{"formula": "HfRu2Ga intermetallic", "sg": "P4/mmm, no. 123", "xc": "HSE", "average DOS within approximately ±0.2 eV of the Fermi level [states/eV per atom]": 0.365, "mean Fermi velocity ⟨v_F⟩ [10⁵ m/s]": 6.154}
{"formula": "YNiAg", "sg": "Cmcm", "case": "on the lattice of YPtAg", "xc": "r2SCAN+rVV10", "average DOS within approximately ±0.2 eV of the Fermi level [states/eV per atom]": 0.648}
{"formula": "GeSi8C", "sg": "R3m", "xc": "revTPSS", "average DOS within approximately ±0.2 eV of the Fermi level [states/eV per atom]": 0.068}
{"formula": "TiAu4Al3 intermetallic", "sg": "P4/mmm, no. 123", "xc": "GGA-PBEsol", "average DOS within approximately ±0.2 eV of the Fermi level [states/eV per atom]": 0.324, "Hill-averaged shear modulus G_H [GPa]": 34.02, "VRH Young's modulus [GPa]": 94.79, "elastic stiffness coefficient c11 [GPa]": 218.3, "elastic stiffness coefficient c12 [GPa]": 96.18, "elastic stiffness coefficient c13 [GPa]": 127.1}
{"formula": "TaNbCu3Al3", "sg": "P4mm", "case": "+1.5% biaxial strain in the (001) plane", "xc": "mBEEF", "average DOS within approximately ±0.2 eV of the Fermi level [states/eV per atom]": 0.518}
{"formula": "α-VIr", "sg": "Cmmm, no. 65", "case": "uniaxial strain ∥ [010]: -2.4%", "xc": "AM05", "average DOS within approximately ±0.2 eV of the Fermi level [states/eV per atom]": 0.660, "mean Fermi velocity ⟨v_F⟩ [10⁵ m/s]": 2.812}
{"formula": "ZrPdAl intermetallic", "sg": "P63/mmc, no. 194", "case": "with the lattice vectors of ZrNiAl", "xc": "GGA-PBEsol", "average DOS within approximately ±0.2 eV of the Fermi level [states/eV per atom]": 0.417, "Drude plasma energy ħω_p averaged over directions [eV]": 4.690, "basal-plane Drude plasma energy ħω_p [eV]": 4.016, "Drude ħω_p (c-axis component) [eV]": 5.808, "orientation-averaged ρλ product [10⁻¹⁶ Ω m²]": 13.29, "product of resistivity and electron mean free path in the ab plane [10⁻¹⁶ Ω m²]": 17.30}
{"formula": "HfZrCo2Zn intermetallic", "sg": "Imm2, no. 44", "case": "+2.25% strain along [010], no Poisson relaxation", "xc": "DFT-LDA", "average DOS within approximately ±0.2 eV of the Fermi level [states/eV per atom]": 0.899}
{"formula": "Mg4ZnGa", "sg": "P4/mmm", "xc": "HSE", "remark": "doubtful", "average DOS within approximately ±0.2 eV of the Fermi level [states/eV per atom]": 0.258}
{"formula": "yttrium indium tin carbide (Y6InSnC2)", "sg": "Fm-3m, no. 225", "xc": "GAM", "average DOS within approximately ±0.2 eV of the Fermi level [states/eV per atom]": 0.306}
{"formula": "Zr2TaSiC4", "sg": "P3m1", "case": "+3% biaxial strain in the (11-20) plane", "xc": "HSE", "average DOS within approximately ±0.2 eV of the Fermi level [states/eV per atom]": 0.349, "total energy per atom referenced to zero strain [meV/atom]": 23.96, "average in-plane normal stress (+ tensile, − compressive) [GPa]": 9.080}
{"formula": "TaMo2Ga", "sg": "P4/mmm", "xc": "HSE", "average DOS within approximately ±0.2 eV of the Fermi level [states/eV per atom]": 0.480, "mean Fermi velocity ⟨v_F⟩ [10⁵ m/s]": 4.531, "Hill-averaged shear modulus G_H [GPa]": 105.9, "VRH Young's modulus [GPa]": 274.0, "elastic stiffness coefficient c11 [GPa]": 326.9, "elastic stiffness coefficient c12 [GPa]": 169.9}
{"formula": "Cd5Cu", "sg": "Pmmm", "case": "on the lattice of Ag5Cu", "xc": "SG4", "average DOS within approximately ±0.2 eV of the Fermi level [states/eV per atom]": 0.284}
{"formula": "CoPdO2", "sg": "R-3m", "case": "on the lattice of RhPdO2", "xc": "AM05", "average DOS within approximately ±0.2 eV of the Fermi level [states/eV per atom]": 0.366, "mean Fermi velocity ⟨v_F⟩ [10⁵ m/s]": 2.738}
{"formula": "LaTiRh2Zn intermetallic", "sg": "I-4m2, no. 119", "xc": "GGA-PBEsol", "average DOS within approximately ±0.2 eV of the Fermi level [states/eV per atom]": 0.665, "Hill-averaged shear modulus G_H [GPa]": 21.35, "VRH Young's modulus [GPa]": 60.54, "elastic stiffness coefficient c11 [GPa]": 148.1, "elastic stiffness coefficient c12 [GPa]": 98.27, "elastic stiffness coefficient c13 [GPa]": 112.4}
{"formula": "TaRu2Ag intermetallic", "sg": "I-4m2, no. 119", "xc": "rev-vdW-DF2", "average DOS within approximately ±0.2 eV of the Fermi level [states/eV per atom]": 1.255, "mean Fermi velocity ⟨v_F⟩ [10⁵ m/s]": 2.239}